First-principles data

With GGA-PBEsol, we obtain for interstitial Fe in cubic BAs [F-43m] (charge +1, 3 unpaired electrons) (remark: its small supercell probably lowers the symmetry; rough, as its electronic state depends on the k-points; sensitive to a small gap between the defect's levels) an on-site force constant of Fe along the softest direction of 8.3 eV/Å², a middle eigenvalue of the on-site force-constant matrix of Fe of 9.1 eV/Å² and an on-site force constant of Fe along the stiffest direction of 13.6 eV/Å².